Computed values

| Formula | Space group | Theory | Zero-frequency electronic refractive index | Clamped-ion dielectric permittivity ε(∞) | Real part of the complex refractive index at 589 nm | Optical anisotropy Δn in the long-wavelength limit | Double refraction for 589 nm light | Vd |
|---|---|---|---|---|---|---|---|---|
| rhombohedral MgMn(CO3)2 | R-3 | r²SCAN+U shifted to the HSE06 gap | 1.69 | 2.87 | 1.71 | 0.196 | 0.206 | 58 |